Calculated properties

According to HSE06@PBE, MgCd2Te3 (P3m1) has a theoretical direct gap E_g,dir of 1.778 eV.
According to PET-OMat-S (machine-learned potential), rhombohedral CrFe3 (R-3m) (remark: not the ground state) has a K_0 of 99 GPa.
At the Tersoff (force field) level, diamond cubic Si (Fd-3m) shows an arithmetic mean of the Voigt and Reuss shear moduli of 51.68 GPa, a VRH-averaged elastic modulus E of 131.8 GPa, a total energy per atom referenced to the hexagonal diamond (lonsdaleite) phase of 0.000 meV/atom, a Poisson's ratio (Voigt–Reuss–Hill average) of 0.275, an empirical-model Hv of 7.803 GPa and a polycrystalline P-wave velocity of 8.462 km/s. In the lab, it shows a shear modulus of 66.2 GPa, a Young's modulus of 162 GPa, a Poisson's ratio of 0.23 (polycrystal), a Knoop hardness of 1100 kgf/mm² (298 K) and a longitudinal speed of sound of 8.98 km/s (cubic, 0 K).
At the PW91 level, trigonal In2NAs (P3m1) shows a DOS within ~0.2 eV of E_F of 0.201 states/eV per atom and a mean carrier speed at the Fermi energy of 3.425 10⁵ m/s.